Relaxed structures from a DFT study of CF2O adsorbed on Rh(100)

They can include metastable forms and reference structures, such as a clean host or a free molecule. Learned potentials proposed many of the starting structures, and made any amorphous part.

A slab (CF2ORh80), relaxed in rev-vdW-DF2 with the first 48 atoms held:
84
Lattice="10.7803 0 0 0 10.7803 0 0 0 22.5" pbc="T T F"
Rh 0 0 6
Rh 2.695 0 6
Rh 5.39 0 6
Rh 8.085 0 6
Rh 0 2.695 6
Rh 2.695 2.695 6
Rh 5.39 2.695 6
Rh 8.085 2.695 6
Rh 0 5.39 6
Rh 2.695 5.39 6
Rh 5.39 5.39 6
Rh 8.085 5.39 6
Rh 0 8.085 6
Rh 2.695 8.085 6
Rh 5.39 8.085 6
Rh 8.085 8.085 6
Rh 1.347 1.347 7.906
Rh 4.043 1.347 7.906
Rh 6.738 1.347 7.906
Rh 9.433 1.347 7.906
Rh 1.347 4.043 7.906
Rh 4.043 4.043 7.906
Rh 6.738 4.043 7.906
Rh 9.433 4.043 7.906
Rh 1.347 6.738 7.906
Rh 4.043 6.738 7.906
Rh 6.738 6.738 7.906
Rh 9.433 6.738 7.906
Rh 1.347 9.433 7.906
Rh 4.043 9.433 7.906
Rh 6.738 9.433 7.906
Rh 9.433 9.433 7.906
Rh 0 0 9.811
Rh 2.695 0 9.811
Rh 5.39 0 9.811
Rh 8.085 0 9.811
Rh 0 2.695 9.811
Rh 2.695 2.695 9.811
Rh 5.39 2.695 9.811
Rh 8.085 2.695 9.811
Rh 0 5.39 9.811
Rh 2.695 5.39 9.811
Rh 5.39 5.39 9.811
Rh 8.085 5.39 9.811
Rh 0 8.085 9.811
Rh 2.695 8.085 9.811
Rh 5.39 8.085 9.811
Rh 8.085 8.085 9.811
Rh 4.039 1.345 11.735
Rh 6.731 1.346 11.728
Rh 9.423 1.345 11.732
Rh 1.347 1.357 11.745
Rh 1.353 4.041 11.734
Rh 4.042 4.046 11.72
Rh 6.748 4.048 11.723
Rh 1.349 6.742 11.729
Rh 6.739 6.739 11.725
Rh 9.432 6.733 11.728
Rh 4.044 6.75 11.729
Rh 1.347 9.437 11.731
Rh 4.035 9.438 11.736
Rh 6.732 9.432 11.728
Rh 9.44 9.442 11.738
Rh 9.458 4.02 11.759
Rh 5.411 2.704 13.542
Rh 2.704 5.419 13.547
Rh 10.775 8.065 13.548
Rh 8.055 10.772 13.547
Rh 5.371 -0.001 13.56
Rh 0.001 2.714 13.628
Rh 8.073 2.694 13.553
Rh 2.757 2.774 13.564
Rh 0.005 5.397 13.557
Rh 5.393 5.395 13.55
Rh 8.086 5.391 13.556
Rh 2.698 8.099 13.559
Rh 5.389 8.091 13.554
Rh 8.079 8.082 13.553
Rh 10.73 10.708 13.597
Rh 2.653 0.055 13.659
O 0.473 1.221 15.17
C 1.754 0.832 15.357
F 2.489 1.946 15.873
F 1.825 10.687 16.365

A slab (CF2ORh80), relaxed in rev-vdW-DF2 with the first 48 atoms held:
84
Lattice="10.7803 0 0 0 10.7803 0 0 0 22.5" pbc="T T F"
Rh 0 0 6
Rh 2.695 0 6
Rh 5.39 0 6
Rh 8.085 0 6
Rh 0 2.695 6
Rh 2.695 2.695 6
Rh 5.39 2.695 6
Rh 8.085 2.695 6
Rh 0 5.39 6
Rh 2.695 5.39 6
Rh 5.39 5.39 6
Rh 8.085 5.39 6
Rh 0 8.085 6
Rh 2.695 8.085 6
Rh 5.39 8.085 6
Rh 8.085 8.085 6
Rh 1.347 1.347 7.906
Rh 4.043 1.347 7.906
Rh 6.738 1.347 7.906
Rh 9.433 1.347 7.906
Rh 1.347 4.043 7.906
Rh 4.043 4.043 7.906
Rh 6.738 4.043 7.906
Rh 9.433 4.043 7.906
Rh 1.347 6.738 7.906
Rh 4.043 6.738 7.906
Rh 6.738 6.738 7.906
Rh 9.433 6.738 7.906
Rh 1.347 9.433 7.906
Rh 4.043 9.433 7.906
Rh 6.738 9.433 7.906
Rh 9.433 9.433 7.906
Rh 0 0 9.811
Rh 2.695 0 9.811
Rh 5.39 0 9.811
Rh 8.085 0 9.811
Rh 0 2.695 9.811
Rh 2.695 2.695 9.811
Rh 5.39 2.695 9.811
Rh 8.085 2.695 9.811
Rh 0 5.39 9.811
Rh 2.695 5.39 9.811
Rh 5.39 5.39 9.811
Rh 8.085 5.39 9.811
Rh 0 8.085 9.811
Rh 2.695 8.085 9.811
Rh 5.39 8.085 9.811
Rh 8.085 8.085 9.811
Rh 4.042 1.343 11.741
Rh 6.742 1.346 11.719
Rh 9.431 1.349 11.727
Rh 1.353 1.361 11.737
Rh 4.042 4.043 11.747
Rh 9.43 4.039 11.725
Rh 6.721 4.053 11.743
Rh 1.355 6.724 11.737
Rh 4.042 6.74 11.741
Rh 6.725 6.726 11.742
Rh 9.43 6.739 11.722
Rh 1.339 9.434 11.716
Rh 4.043 9.434 11.724
Rh 6.741 9.433 11.723
Rh 9.43 9.433 11.723
Rh 1.374 4.039 11.763
Rh 2.684 8.109 13.541
Rh 5.398 8.108 13.545
Rh 2.685 10.759 13.541
Rh 5.395 10.771 13.549
Rh 2.631 2.676 13.634
Rh 5.412 2.676 13.644
Rh 8.079 2.691 13.553
Rh 10.752 2.692 13.555
Rh 2.622 5.411 13.612
Rh 5.459 5.393 13.617
Rh 8.104 5.391 13.553
Rh 10.754 5.393 13.553
Rh 8.088 8.088 13.553
Rh 10.775 8.089 13.551
Rh 8.087 10.778 13.552
Rh 10.774 10.778 13.551
F 4.031 5.474 15.166
C 4.629 2.553 15.423
O 3.406 2.534 15.636
F 5.411 2.519 16.517

A slab (CF2ORh80), relaxed in rev-vdW-DF2 with the first 48 atoms held:
84
Lattice="10.7803 0 0 0 10.7803 0 0 0 22.5" pbc="T T F"
Rh 0 0 6
Rh 2.695 0 6
Rh 5.39 0 6
Rh 8.085 0 6
Rh 0 2.695 6
Rh 2.695 2.695 6
Rh 5.39 2.695 6
Rh 8.085 2.695 6
Rh 0 5.39 6
Rh 2.695 5.39 6
Rh 5.39 5.39 6
Rh 8.085 5.39 6
Rh 0 8.085 6
Rh 2.695 8.085 6
Rh 5.39 8.085 6
Rh 8.085 8.085 6
Rh 1.347 1.347 7.906
Rh 4.043 1.347 7.906
Rh 6.738 1.347 7.906
Rh 9.433 1.347 7.906
Rh 1.347 4.043 7.906
Rh 4.043 4.043 7.906
Rh 6.738 4.043 7.906
Rh 9.433 4.043 7.906
Rh 1.347 6.738 7.906
Rh 4.043 6.738 7.906
Rh 6.738 6.738 7.906
Rh 9.433 6.738 7.906
Rh 1.347 9.433 7.906
Rh 4.043 9.433 7.906
Rh 6.738 9.433 7.906
Rh 9.433 9.433 7.906
Rh 0 0 9.811
Rh 2.695 0 9.811
Rh 5.39 0 9.811
Rh 8.085 0 9.811
Rh 0 2.695 9.811
Rh 2.695 2.695 9.811
Rh 5.39 2.695 9.811
Rh 8.085 2.695 9.811
Rh 0 5.39 9.811
Rh 2.695 5.39 9.811
Rh 5.39 5.39 9.811
Rh 8.085 5.39 9.811
Rh 0 8.085 9.811
Rh 2.695 8.085 9.811
Rh 5.39 8.085 9.811
Rh 8.085 8.085 9.811
Rh 1.349 1.347 11.729
Rh 4.043 1.348 11.73
Rh 6.737 1.346 11.727
Rh 9.43 1.353 11.726
Rh 1.347 4.036 11.738
Rh 4.045 4.039 11.731
Rh 6.738 4.043 11.731
Rh 1.347 6.745 11.738
Rh 4.044 6.741 11.732
Rh 6.738 6.737 11.731
Rh 1.349 9.434 11.73
Rh 4.041 9.432 11.732
Rh 6.736 9.435 11.727
Rh 9.43 9.428 11.726
Rh 9.445 4.058 11.754
Rh 9.444 6.723 11.754
Rh -0.001 0.001 13.551
Rh 2.696 0.002 13.555
Rh 5.389 0 13.555
Rh 8.088 0 13.553
Rh 2.701 2.682 13.556
Rh 5.393 2.695 13.553
Rh 8.078 2.692 13.554
Rh 10.773 2.672 13.553
Rh 2.675 5.392 13.607
Rh 5.379 5.39 13.556
Rh 8.057 5.39 13.561
Rh 10.761 5.39 13.637
Rh 2.702 8.102 13.56
Rh 5.395 8.086 13.553
Rh 8.077 8.088 13.553
Rh 10.771 8.109 13.553
C 1.956 5.45 15.549
O 0.652 5.418 15.556
F 2.53 4.398 16.249
F 2.473 6.598 16.158
